{"compound": "perovskite BaTiO3 with 2 K for Ba and 2 Ta for Ti in 8 formula units", "system": "one quasi-random cell, stress-free, space group Cm, pseudocubic axes a ≤ b ≤ c, single domain at 0 K and fixed strain", "method": "PBEsol", "remark": "the same calculation in r2SCAN+rVV10 missed its lab check; the cell is polar, so this may be a frozen ferroelectric's response", "lowest principal static dielectric constant": 37.3, "median eigenvalue of the static permittivity tensor εs": 66.0, "static dielectric constant εs (largest principal component)": 84.9}
{"compound": "perovskite BaTiO3 with 1 La for Ba and 1 Na for Ba in 8 formula units", "system": "lowest arrangement found, stress-free, space group Cm, pseudocubic axes a ≤ b ≤ c, single domain at 0 K and fixed strain", "method": "PBEsol", "remark": "the same calculation in r2SCAN+rVV10 missed its lab check; functionals disagree over twofold along one direction; the cell is polar, so this may be a frozen ferroelectric's response", "lowest principal static dielectric constant": 49.7, "median eigenvalue of the static permittivity tensor εs": 105, "static dielectric constant εs (largest principal component)": 143}
{"compound": "P/Li co-substituted rutile TiO2 (3 P and 1 Li per 16 f.u., each replacing one Ti)", "system": "stress-free P1 phase, most stable arrangement tested, ideal rutile frame with a ≤ b, single-domain state at fixed strain and 0 K", "method": "LDA", "remark": "the same calculation in r2SCAN+rVV10 missed its lab check; the rutile cell can't hold a distortion that may lower it; the cell is polar, so this may be a frozen ferroelectric's response; undoped rutile TiO2 comes out much too soft", "lowest principal static dielectric constant": 36.9, "median eigenvalue of the static permittivity tensor εs": 50.8, "static dielectric constant εs (largest principal component)": 53.8}
{"compound": "rutile-phase TiO2 doped substitutionally with 1 Sc in place of Ti and interstitially with 1 Li per 16 formula units", "system": "stress-free P1 phase, most stable arrangement tested, ideal rutile frame with a ≤ b, single-domain state at fixed strain and 0 K", "method": "r2SCAN+rVV10 with PBEsol's Born charges and ε∞", "remark": "this method missed its lab check; the rutile cell can't hold a distortion that may lower it; undoped rutile TiO2 comes out much too soft", "lowest principal static dielectric constant": 127, "median eigenvalue of the static permittivity tensor εs": 156, "static dielectric constant εs (largest principal component)": 205}